Simulation summary

AlN(101̄0) with one NH₂ on each surface Al atom and one H on each surface N atom, Cl atom (bonded to Si; one of 2 alike) of intact adsorbed SiCl4, surface coverage 1.08 nm⁻²
functional: r2SCAN ΔSCF on r2SCAN+rVV10 geometries
remark: not checked against measurements
chemical shift ΔEb of the chlorine 2p3/2 binding energy relative to chlorine bonded to silicon in SiCl₄ vapour: -4.59 eV
Cl 2p3/2 BE shift, initial-state part (reference: Cl bonded to Si in gas-phase SiCl₄): -3.36 eV
final-state component ΔE_final of the Cl 2p3/2 shift from Cl bonded to Si in SiCl₄ gas: -1.23 eV

bare, unpassivated (101) surface of the anatase polymorph of TiO₂, Cl atom (bonded to Mo, and to Ti of the surface; Cl-Mo 2.86 Å, Cl-surface Ti 2.39 Å) of intact adsorbed MoOCl4, surface coverage 0.86 nm⁻²
functional: HSE06 ΔSCF on r2SCAN+rVV10 geometries
remark: not checked against measurements; partly dissociated, with a bond stretched by over 18%; at best metastable, as a reacted form is lower
chemical shift ΔEb of the chlorine 2p3/2 binding energy relative to chlorine bonded to molybdenum in MoOCl₄ vapour: -2.42 eV

clean Co(0001) surface, Cl atom (bonded to 3 Co of the surface) of the adsorbed product of the step WCl5 → WCl4* + Cl*, surface coverage 1.19 nm⁻²
functional: r2SCAN ΔSCF on r2SCAN+rVV10 geometries
remark: not checked against measurements; the program warned about the relaxation's electronic state; the product may have lower forms
Cl 2p3/2 binding energy shift relative to Cl bonded to H in gas-phase HCl (work function of the adsorbate-free surface added): -3.81 eV
Cl 2p3/2 BE shift, initial-state part (adsorbate-free surface WF added, reference: Cl bonded to H in gas-phase HCl): 0.55 eV
Cl 2p3/2 BE shift due to final-state effects, referenced to Cl bound to H in HCl vapor (WF of the adsorbate-free surface added to the BE): -4.36 eV

(0001) face of hexagonal-phase La₂O₃ after hydroxylation, with OH at an areal density of 10.0 nm⁻², Cl atom (in ClF, which has no bond to the surface; bonded to F; accepting an H bond from O) of reacted ClF3 (split into ClF2 (on La) and F (on La)), surface coverage 0.83 nm⁻²
functional: r2SCAN ΔSCF on r2SCAN+rVV10 geometries
remark: not checked against measurements; one of several forms of this termination; the surface is metastable, as it has a lower form; other products may be lower; a little less sure, as it converged slowly
Cl 2p3/2 binding energy shift relative to Cl bonded to 3 F in gas-phase ClF₃: -7.95 eV
screening contribution to the Cl 2p3/2 binding energy shift with respect to Cl bound to 3 F atoms in gaseous ClF₃: -1.68 eV